First-principles data

Compound	Case	Method	Remark	Binding energy of the Mo 3d5/2 photoemission line (zero at the Fermi level, calibrated using one measured line) [eV]	ΔBE(Mo 3d5/2) vs. the substrate peak [eV]
clean Mo(110)	surface Mo atom (bonded to 10 Mo, and to N and C of the adsorbate; level with the adsorbate-free surface's top heavy atom; one of 2 alike) beside intact adsorbed 1,3-dimethylimidazol-2-ylidene, adsorbed at a surface density of 0.89 × 10¹⁴ per cm²	PBEsol ΔSCF on r2SCAN+rVV10 geometries	its lab check passed, but had no case like this	227.95	0.06